Crystal & Space group & Case & Theory & Remark & Result \\
\hline
Li$_2$BaSnSTeSe$_2$ & Cm, no. 8 & - & HSE06 hybrid DFT & - & average volume per atom 28.1 Å^3/atom \\
H5NCl2 & Imm2 & +3.6% shear strain between [010] and [001] & HSE06+D3 & - & mean nearest-neighbour (NN) spacing 1.218 angstrom; distance from nitrogen to the closest atom in its first coordination shell 1.026 angstrom; longest N–neighbour distance in the first coordination sphere 1.032 angstrom \\
IrCa$_3$O$_6$ & #225 & - & r2SCAN meta-GGA & doubtful: the run may have ended in a false, metastable or unconverged electronic or spin state & E$_f$ -2.12 eV/atom \\
Co3Pd2Pt3 & P3m1 & - & DFT (PBEsol) & - & mean density of states in a window of roughly ±0.2 eV centred on E$_F$ 1.039 states/eV per atom; DOS spin polarization near E$_F$ -58.49 %; maximum spin magnetic moment on a single atom 2.012 μB \\
SnZrHfSe$_6$ & #156 & at 1 GPa & DFT (PBEsol) & - & lattice parameter along the a axis 4.710 angstrom; c 11.21 angstrom; mass per unit volume 6.646 g/cm3; mean nearest-neighbour (NN) spacing 2.714 angstrom; distance from zirconium to the closest atom in its first coordination shell 2.601 angstrom; longest Zr–neighbour distance in the first coordination sphere 2.862 angstrom \\
IrSc$_2$Mg & #123 & +1% biaxial strain in the (110) plane & vdW-DF-C09 & - & average volume per atom 20.1 Å^3/atom \\
Ag2ZrCl6 & R-3 & - & r2SCAN meta-GGA & doubtful: it includes the strain energy of another functional's geometry & E$_f$ -1.46 eV/atom \\
PtAl3 & P63/mmc & - & TM & - & computed energy gap 0.00 eV \\
ZrCo$_2$Si$_2$ & #139 & -2% uniaxial strain along [100] & HSE06 hybrid DFT & - & mean density of states in a window of roughly ±0.2 eV centred on E$_F$ 0.285 states/eV per atom \\
Ag$_2$BaGeSi & #107 & - & HSE03 & - & mean density of states in a window of roughly ±0.2 eV centred on E$_F$ 0.330 states/eV per atom \\
LuSrF$_5$ & #71 & - & HSE06 hybrid DFT & - & E$_f$ -4.12 eV/atom \\
In$_2$AlMnBa & #123 & - & DFT (PBEsol) & without LO-TO splitting & highest Γ-point phonon frequency 391 1/cm \\
Hg$_3$Mg$_3$Se$_4$Te$_2$ & #156 & at 2 GPa & r²SCAN0 & - & average volume per atom 28.4 Å^3/atom \\
VMo$_4$STe$_9$ & #8 & - & HISS & - & mean density of states in a window of roughly ±0.4 eV centred on E$_F$ 0.188 states/eV per atom \\
FeMgCl$_6$ & #148 & - & optPBE-vdW & - & maximum spin magnetic moment on a single atom 3.206 μB \\
PdMnSeS$_3$ & #8 & - & SevenNet-0 (machine-learned potential) & doubtful: it includes the strain energy of another functional's geometry & E$_f$ -0.30 eV/atom \\
Y6WS12 & R-3 & -2.4% biaxial strain in the (0001) plane & HSE06 hybrid DFT & - & strain perpendicular to the (0001) plane 2.848 % \\
PtTi$_2$Se$_6$ & #12 & at 1.5 GPa & rVV10 & - & average volume per atom 22.3 Å^3/atom \\
Sc2Ti2Ir3 & R-3m & - & PBEsol+DMFT & - & largest long-lived d-shell local moment in the paramagnetic state 0.016 μB; largest equal-time local magnetic moment of any d shell 1.557 μB; quasiparticle mass enhancement factor m*/m$_b$ 1.054 \\
Pb3Sn2CdTe6 & C2/m & - & r2SCAN meta-GGA & - & average volume per atom 32.9 Å^3/atom \\
η-Sn$_4$Au & #68 & +2% biaxial strain in the (001) plane & PET-MAD-S 1.6 (machine-learned potential) & - & elastic strain energy 4.664 meV atom⁻¹; mean in-plane stress σ$_∥$ (positive = tensile) 1.412 GPa \\
AlYGeO$_5$ & #55 & - & DFT (PBEsol) & doubtful & hole conductivity effective mass (directional harmonic mean) 1.311 m_0 \\
WHfN$_2$ & #174 & - & r2SCAN meta-GGA & - & mean density of states in a window of roughly ±0.4 eV centred on E$_F$ 0.155 states/eV per atom \\
W$_3$TiCN$_3$ & #156 & - & vdW-DF3-opt1 & - & mean density of states in a window of roughly ±0.2 eV centred on E$_F$ 0.441 states/eV per atom \\